Simulation summary

## Bi3SbTe6 (Cm), sheet, 1 layer
HSE06 results
conduction band minimum below the vacuum level: 4.2 eV

## B1 TiC
LDA results
remark: doubtful: it includes the strain energy of another functional's geometry
formation energy per atom: -0.9 eV atom⁻¹
observed: formation enthalpy = -43.85 kcal/mol (cubic)